DFT results

Within PBE, a (100) slab of PtPdGeSi (Pmn2_1) (film thickness 7.1 Å) (remark: doubtful: it includes the strain energy of another functional's geometry) is found to have an E_surf of 1.39 J/m2.
A (100) slab of ferroelectric orthorhombic zirconium dioxide (film thickness 5.3 Å) was studied in SevenNet-l3i5 (machine-learned potential), where its E_surf equals 0.95 J/m2. As measured, ZrO2 (monoclinic, P21/c) has a mean surface energy of 3.4 J/m² (surface enthalpy, anhydrous surface, averaged over facets, calorimetry on nanoparticles).